Crystal & Space group & System & Method & Remark & Result & observed \\
\hline
InBrCl$_{2}$ & P1 & - & rVV10 & - & computed band-gap energy 2.45 eV & - \\
β-Sn & I4$_{1}$/amd & +2% biaxial strain in the (110) plane, other dimensions held & PET-OMAD-S (machine-learned potential) & without LO-TO splitting & maximum zone-center phonon frequency (no LO-TO splitting) 120 cm⁻¹ & Sn (β-Sn, I41/amd): highest zone-centre phonon 126.6 cm⁻¹ (Γ5 mode, zero-pressure value of fit to pressure data, Raman spectroscopy) \\
TiGaB & P$\bar{6}$m2 & +0.5% biaxial strain in the (0001) plane & DFT (PBEsol) & without LO-TO splitting & maximum zone-center phonon frequency (no LO-TO splitting) 627 cm⁻¹ & - \\
LaAuGa$_{2}$Al$_{4}$ & P4/mmm & - & PET-MAD-S 1.6 (machine-learned potential) & - & lowest zone-center optical phonon frequency (negative if imaginary) 72.19 cm⁻¹ & - \\